{"compound": "Ca2SiSe5", "space_group": "#8", "method": "MS-B86bl", "directionally averaged hole effective mass (harmonic mean) [m_0]": 0.733}
{"compound": "KGaPo2", "space_group": "I4/mcm", "method": "MS-PBEl", "directionally averaged hole effective mass (harmonic mean) [m_0]": 0.509}
{"compound": "InGa5ScN7", "space_group": "R3m", "method": "r²SCAN", "directionally averaged hole effective mass (harmonic mean) [m_0]": 0.690}
{"compound": "ZrV2O4", "space_group": "#74", "method": "GGA-PBEsol", "directionally averaged hole effective mass (harmonic mean) [m_0]": 0.441, "modulus of rigidity (Hill average) [GPa]": 66.10, "E_Hill [GPa]": 180.7, "maximum spin magnetic moment on a single atom [μB]": 1.710, "Poisson's ratio (Voigt–Reuss–Hill average)": 0.367}
{"compound": "Tl3IBr2", "space_group": "Immm", "method": "LDA (VWN)", "remark": "doubtful", "directionally averaged hole effective mass (harmonic mean) [m_0]": 0.382}
{"compound": "InAl2PAs2", "space_group": "#119", "method": "DFT-LDA", "directionally averaged hole effective mass (harmonic mean) [m_0]": 0.205, "modulus of rigidity (Hill average) [GPa]": 37.63, "E_Hill [GPa]": 96.75, "elastic modulus C11 [GPa]": 134.6, "elastic modulus C12 [GPa]": 34.75}
{"compound": "CuTaO3", "space_group": "R-3c", "method": "N12", "remark": "doubtful", "directionally averaged hole effective mass (harmonic mean) [m_0]": 2.628}
{"compound": "Cu2MgSiS2Te2", "space_group": "#42", "method": "HSE12+SOC", "directionally averaged hole effective mass (harmonic mean) [m_0]": 0.425, "modulus of rigidity (Hill average) [GPa]": 25.61, "E_Hill [GPa]": 66.88, "highest phonon frequency at q = 0 for the cell used in the calculation [cm⁻¹]": 461.6, "Poisson's ratio (Voigt–Reuss–Hill average)": 0.306, "longitudinal wave velocity of the polycrystalline aggregate [km s⁻¹]": 4.512}